First-principles data

| compound | symmetry | functional | magnitude of the spin contribution to the tantalum magnetic moment in the presence of SOC [Bohr magnetons] | magnitude of the spin contribution to the manganese magnetic moment in the presence of SOC [Bohr magnetons] |
|---|---|---|---|---|
| TaMnPt2 | I4/mmm | r2SCAN | 0.50 | 3.58 |